{"compound": "tetragonal Ni2Cu", "space_group": "#139", "method": "DFT (PBEsol)", "remark": "doubtful: it includes the strain energy of another functional's geometry", "formation energy from the elements [eV/atom]": 0.05}